mTASK gives In6P2As3Sb (space group Pmm2) an average electron effective mass of 0.05 m_e.